NiCo2Ge2 [P3m1] by LDA → calculated VBM–CBM gap 0.00 eV
YAlO3 [Pnma] by DD-r²SCANH → calculated VBM–CBM gap 8.65 eV
AlBN2 [P-4m2] by HSE06 → calculated VBM–CBM gap 4.41 eV
Sc3IrRuTl [I4/mmm] by HISS → calculated VBM–CBM gap 0.00 eV
ZrNbAl4 [F-43m] by HSE06 → calculated VBM–CBM gap 0.00 eV
Ag3NbS2TeSe [Cm], -1% biaxial strain in the (001) plane by r2SCAN → calculated VBM–CBM gap 1.50 eV
TiAg2Al [Fm-3m] by LDA → calculated VBM–CBM gap 0.00 eV
O3-LiMoO2, at 4 GPa by PBEsol+DMFT → calculated VBM–CBM gap 0.00 eV